BeBrCl (Ima2, orthorhombic), under uniaxial strain of +2% in the [001] direction
functional: PBE+D3(BJ)
volume per atom: 25 Å^3/atom